Simulation summary

crystal	system	theory	remark	nuclear quadrupole coupling constant C_Q of ¹⁷O [MHz]	EFG tensor asymmetry
InGaZnO4 with an amorphous structure	O atom (bonded to 3 In and 1 Ga; 2.95 Å from the defect) at an O vacancy (charge +2; the missing O was bonded to 2 In, 1 Ga and 1 Zn; nearest metals Ga at 2.2 Å, Zn at 2.4 Å, In at 2.4 Å, In at 3.0 Å and Zn at 3.4 Å)	r2SCAN	such values missed their lab check; a learned potential made the glass	2.69	0.77